First-principles data

1. indium (#194), (10-10) slab, 5.8 Å thick: PBE N(E) within ~0.2 eV of E_F 0.515 states/eV per atom
2. TiZrSi4 (#59), (010) slab, 5.4 Å thick: LDA N(E) within ~0.2 eV of E_F 0.499 states/eV per atom
3. Ti5CN4 (#71): PBE N(E) within ~0.2 eV of E_F 0.385 states/eV per atom
4. FeNi (#166), (10-10) slab, 5.7 Å thick: PBE N(E) within ~0.2 eV of E_F 1.130 states/eV per atom, spin polarization P close to the Fermi level -71.71 %, largest atomic spin magnetic moment 2.855 μ_B
5. Al2CuRu (#123), (110) slab, 4.3 Å thick: PBE N(E) within ~0.2 eV of E_F 0.629 states/eV per atom
6. Co4HfZrSi4 (C2/m): RPBE N(E) within ~0.2 eV of E_F 0.509 states/eV per atom
7. vanadium nitride (#194), (10-10) slab, 4.8 Å thick: RPBE N(E) within ~0.2 eV of E_F 0.941 states/eV per atom
8. LiInO (#123), (110) slab, 10.7 Å thick: PBEsol N(E) within ~0.2 eV of E_F 0.177 states/eV per atom